{"formula": "BaPt2", "sg": "Fd-3m", "xc": "DFT (r2SCAN)", "shear modulus [GPa]": 42, "Young's modulus [GPa]": 112}
{"formula": "Mn(BF4)F", "sg": "C2/c", "xc": "r²SCAN+U", "shear modulus [GPa]": 14, "Young's modulus [GPa]": 35}
{"formula": "Ruddlesden-Popper Sr3Fe2O6", "sg": "I4/mmm", "xc": "r²SCAN+U", "shear modulus [GPa]": 60.2, "Young's modulus [GPa]": 155}
{"formula": "Li4CdIn3", "sg": "P-4m2", "xc": "r²SCAN+rVV10", "shear modulus [GPa]": 28, "Young's modulus [GPa]": 69}
{"formula": "Sn6Nb6Y", "sg": "P6/mmm, hexagonal", "xc": "DFT (r2SCAN)", "shear modulus [GPa]": 81, "Young's modulus [GPa]": 201}
{"formula": "FeSi3", "sg": "P21/m, monoclinic", "xc": "DFT (r2SCAN)", "shear modulus [GPa]": 106, "Young's modulus [GPa]": 260}
{"formula": "In2Sc2N", "sg": "R-3m, rhombohedral", "xc": "DFT (r2SCAN)", "shear modulus [GPa]": 40, "Young's modulus [GPa]": 105}
{"formula": "Sn2Sc", "sg": "I41/amd, tetragonal", "xc": "DFT (r2SCAN)", "shear modulus [GPa]": 40, "Young's modulus [GPa]": 100}
{"formula": "Co5Fe", "sg": "P-3m1, trigonal", "xc": "DFT (r2SCAN)", "shear modulus [GPa]": 109, "Young's modulus [GPa]": 278}
{"formula": "Al2AsP", "sg": "R3m, rhombohedral", "xc": "DFT (r2SCAN)", "shear modulus [GPa]": 48, "Young's modulus [GPa]": 121}
{"formula": "Cu2SrO3", "sg": "Cmmm, orthorhombic", "xc": "r²SCAN+U", "shear modulus [GPa]": 52, "Young's modulus [GPa]": 134}
{"formula": "Al3Os2", "sg": "I4/mmm, tetragonal", "xc": "r²SCAN+rVV10", "shear modulus [GPa]": 134, "Young's modulus [GPa]": 335}